Calculated properties

Crystal  Symmetry  System  Functional  Remark  Result
α-cristobalite SiO2(101) slab with 4.9 single Si–OH groups per square nanometer of surface  -  reaction O-AlEt2* + NH2 → O-AlEt(CH2CH2)* + NH3 (hydrogen abstraction by a radical; following O-H* + AlEt3 → O-AlEt2* + C2H6; the grafted Al is bonded to one O and one OH of the surface), 1.63 nm² cell  transition-state theory on HSE06-D3(BJ)//r²SCAN+rVV10  not checked against measurements; depends by tenths of an eV on whether the radical is hydrogen-bonded; depends on whether the radical takes a hydrogen bond  common logarithm of the reaction rate in s⁻¹ per open site under 1 Torr of reactant gas at 100 °C 5.1; common logarithm of the reaction rate in s⁻¹ per open site under 1 Torr of reactant gas at 200 °C 4.5; common logarithm of the reaction rate in s⁻¹ per open site under 1 Torr of reactant gas at 300 °C 4.0; common logarithm of the reaction rate in s⁻¹ per open site under 1 Torr of reactant gas at 400 °C 3.8; log10 surface reaction rate constant (s⁻¹, from the adsorbed state, 100 °C) 7.5; log10 surface reaction rate constant (s⁻¹, from the adsorbed state, 200 °C) 8.3
amorphous HfO2 with 6.7 OH/nm²  -  reaction HfCl4 → HfCl3* + Cl* at a full inhibitor layer of trimethoxy(propyl)silane (bound by Si(nPr)(OMe)3 + H* → SiC5H13O2* + CH4O; 2.5 per nm²), less one molecule per cell,, 1.19 nm² cell, gas at 10 Pa  transition-state theory on optB88-vdW//r²SCAN+rVV10  not checked against measurements; from a constrained structure, not a true saddle; one patch of a glass that a learned potential made; with estimated vibrations  log10 of the rate constant from the adsorbed state in s⁻¹ at 250 °C 4.1
bare Ru(0001)  -  RuO4 adsorbed on a full inhibitor layer of acetylacetone (enol) (bound by Hacac → C5H7O2* + ½ H2; 2.5 per nm²), less one molecule per cell,, 1.57 nm² cell  transition-state theory on rev-vdW-DF2//r²SCAN+rVV10  not checked against measurements; with estimated vibrations  activation energy of non-dissociative desorption at 250 °C (Arrhenius) 3.89 eV; log10(k_des/s⁻¹) for molecular desorption at 150 °C -28.6; log10(k_des/s⁻¹) for molecular desorption at 250 °C -19.7; log10(k_des/s⁻¹) for molecular desorption at 350 °C -13.7
melt-quenched amorphous InGaZnO4 (quench rate 270 K/ps)  -  Ga atom (bonded to 5 O; 3.33 Å from the defect) at an O vacancy holding one H (charge -1; as H on metal; the missing O was bonded to 2 In and 2 Ga; nearest metals Ga at 2.1 Å, In at 2.4 Å, Ga at 2.4 Å, In at 2.8 Å and In at 3.2 Å)  r2SCAN  such values missed their lab check; a learned potential made the glass; it may ionize in a larger cell; metals trap two of the electrons, and in HSE06 such forms are almost never as stable as charge +1; includes a lasting rearrangement of the glass  ⁷¹Ga quadrupolar coupling constant C_Q 15.7 MHz; quadrupolar asymmetry parameter η_Q 0.86
adsorbed PH3 on Si(111):H with every surface Si site bearing one H  -  coverage 0.87 per nm², intact  RPBE-D3//r²SCAN+rVV10  not checked against measurements  binding energy to the surface (negative if bound) -0.14 eV
clean Cu(111) surface  -  reaction Hf(OtBu)4 → Hf(OtBu)3* + OtBu* (Hf(OtBu)4 = tetrakis(tert-butoxo)hafnium) at a full inhibitor layer of pyridine (bound by pyridine → C5H4N* + ½ H2; 4.7 per nm²), 1.48 nm² cell  r²SCAN+rVV10  not checked against measurements; a surface atom is drawn up, over an unknown barrier; from a constrained structure, not a true saddle  E_TS relative to the separated reactants 3.52 eV; barrier height measured from the adsorbed state 4.39 eV; shift of the transition-state energy by the inhibitor, inhibited less uninhibited surface, each at its best site 4.55 eV
clean m-ZrO2(-111)  -  surface Zr atom (bonded to 6 O and H, and to C of the adsorbate; 1.5 Å below the adsorbate-free surface's top heavy atom) beside intact adsorbed Hf(NEtMe)4, coverage 0.75 per nm²  HSE06 ΔSCF on r²SCAN+rVV10 geometries  its lab check passed, but had no case like this; less sure, as electrons probably drifted into a level that the hole pulls down; less sure for a transition metal in a compound  ΔE_B(Zr 3d5/2) relative to the substrate line -0.04 eV
reaction Al(CH3CH(CH2)CH3)(hfac)* → Al(CH3CH(CH2)CH3)* + hfac* on Al-terminated θ-CuAl2(001)  -  hfac: hexafluoroacetylacetonate  rev-vdW-DF2  this method puts whole depositions too far uphill; the surface itself rearranges  reaction energy at infinite separation of the adsorbed species 0.45 eV
gas-phase ion-pair formation e⁻ + WCpH2 → WCpH⁺ + H⁻ + e⁻  -  -  CCSD(T)//ωB97X-D3(BJ)  not checked against measurements; a ground state's spin is unsure  thermochemical threshold at 0 K 8.60 eV
amorphous Ga-Zn oxide (Ga:Zn = 5:1)  -  Ga atom (bonded to 4 O; 3.73 Å from the defect) at an O vacancy (charge 0; the missing O was bonded to 3 Ga; nearest metals Ga at 1.5 Å, Ga at 1.9 Å, Ga at 2.5 Å, Ga at 3.1 Å and Ga at 3.5 Å)  LAK on r²SCAN geometries  such values missed their lab check; a learned potential made the glass  ⁷¹Ga quadrupolar coupling constant C_Q -4.7 MHz
Si3N4(0001) (β phase, NH2: 6.0 nm⁻², NH: 6.0 nm⁻²)  -  surface N atom (bonded to 3 H and Si; donating an H bond to N, donating an H bond to O; level with the adsorbate-free surface's top heavy atom) beside reacted hexafluoroacetylacetone (enol) (split into C5HF6O2 (with no bond to the surface) and H (on N)), coverage 0.67 per nm²  PBEsol ΔSCF on r²SCAN+rVV10 geometries  its lab check passed, but had no case like this; other products may be lower  N 1s binding energy (referenced to the vacuum level of the adsorbate-free surface, calibrated to one measured line) 404.01 eV; ΔE_B(N 1s) relative to the substrate line 3.46 eV
gas-phase ligand exchange Cu(Me-amd) + SiH3N(CH3)2 → Cu(N(CH3)2) + SiH3N(C(CH3)(NCH3))(CH3)  -  Me-amd: N,N'-dimethylacetamidinate  ωB97X-D3(BJ)  -  reacting Cu-N bond length in reactant 1 2.03 Å; MBO(Cu–N) for the reacting bond in the first reactant 0.94; Hirshfeld stockholder charge of the first reactant's copper atom 0.38 e; length of the reacting Si–N bond in the second reactant 1.72 Å; MBO of the reacting Si–N bond in reactant 2 1.11; q(Si) (Hirshfeld, second reactant) 0.34 e
the reaction HCHO* → HCO* + H* on Mo(321)  -  -  harmonic transition-state theory on RPBE//rev-vdW-DF2  -  log10 k_fwd (s⁻¹) at 200 °C 8.9; log10 k_fwd (s⁻¹) at 300 °C 9.7; log10 k_fwd (s⁻¹) at 400 °C 10.2; log10 k_b (s⁻¹ per site, unit coverages) at 300 °C 5.0; log10 of the probability of reaction per surface impingement from the gas at 300 °C 0.0
amorphous Al2O3 with 7.2 OH/nm²  -  reaction O-[C6H15Si]* + MoO2Cl2 → O-MoOCl2(O[C6H15Si])* at a full inhibitor layer of butyl(dimethylamino)dimethylsilane (bound by SiMe2(nBu)(NMe2) + H* → SiC6H15* + C2H7N; 2.7 per nm²), 1.11 nm² cell, gas at 10 Pa  transition-state theory on rev-vdW-DF2//r²SCAN+rVV10  not checked against measurements; a higher saddle may lie on the way; an unconfirmed saddle; one patch of a glass that a learned potential made; the slab has a lower form; with estimated vibrations  Arrhenius activation energy for reaction from the adsorbed state (400 °C) 1.27 eV; log10 of the rate constant from the adsorbed state in s⁻¹ at 400 °C 1.9; log10(k_−1/s⁻¹) for the reverse step at 400 °C 1.9; lg(r_f / s⁻¹) per site, reverse reaction excluded, T = 400 °C -8.7
TiO2 (amorphous)  -  one Ar atom, at one cell's lowest site, centred 2.3 Å from the nearest atom of the undisturbed glass, closest contact Ar to O 2.58 Å  r²SCAN+rVV10  not checked against measurements; a learned potential made the glass  incorporation energy relative to the isolated gas species (negative if bound) 1.17 eV; E_sol(with ZPE) − E_sol(without ZPE) 0.03 eV
K + Xe system (two neutral atoms in free space)  -  lowest electronic state found, relative to the separate atoms  scalar-relativistic PBE0  not checked against measurements  interaction potential at an internuclear distance of 3.25 Å 0.202 eV; interaction potential at an internuclear distance of 3.5 Å 0.106 eV; interaction potential at an internuclear distance of 3.75 Å 0.058 eV
w-GaN:In with In at 16.7% of cation sites  -  (0001) film at +2% biaxial strain, one quasi-random Ga40In8N48 cell  PBEsol  the same calculation in r2SCAN+rVV10 missed its lab check  ordinary component of the high-frequency dielectric tensor, E ⊥ c 6.54; ion-clamped dielectric constant parallel to c 6.61
tetragonal (P42/nmc) HfO2 doped with 75 at.% Zr (cation basis)  -  stress-free, one quasi-random Zr24Hf8O64 cell  r²SCAN+rVV10  this method missed its lab check  ⟨ε^S⟩, static relative permittivity 53.4; lowest principal low-frequency permittivity at constant strain, electronic plus ionic 17.9; median principal value of the static relative permittivity tensor, constant strain 70.4; largest principal static relative permittivity ε^S 72.1
gaseous CdF2⁺  -  doublet, cation of: cadmium difluoride  ωB97X-D3(BJ)  -  harm. freq. (mode 1/4, ascending) 58 1/cm; harm. freq. (mode 2/4, ascending) 59 1/cm; harm. freq. (mode 3/4, ascending) 207 1/cm; harm. freq. (mode 4/4, ascending) 640 1/cm
tetragonal GeSi3  P-4m2  Te replacing Ge (Te_Ge), an ordered alloy  HSE06  a further charge may be stable; this method missed its lab check  highest stable charge state 2 e; lowest stable net charge 0.00 e
Ge(100)-(2×1) with two H per dimer, one on each dimer atom  -  reaction GeH4 → GeH3* + H*, 1.28 nm² cell  HSE06-D3(BJ)//r²SCAN+rVV10  r2SCAN+rVV10 missed its lab check on barriers  barrier height measured from the adsorbed state 1.99 eV; E_TS relative to the separated reactants 1.67 eV
amorphous In-Ga-Zn-O (In:Ga:Zn = 2:3:1)  -  O atom (neighbours Ga at 1.86 Å (which has 4 O), Zn at 1.93 Å (4 O), In at 2.11 Å (4 O); 2.98 Å from the defect) at an O vacancy (charge +1; the missing O was bonded to 1 In and 2 Ga; nearest metals Ga at 1.8 Å, In at 1.9 Å, Ga at 2.8 Å, Ga at 3.2 Å and Ga at 3.6 Å)  LAK on r²SCAN geometries  a learned potential made the glass; this form is never the stable one in HSE06  s-channel spin population in the atom's projector augmented-wave sphere 0.006 electrons; p component of the local spin magnetization in the PAW sphere 0.061 electrons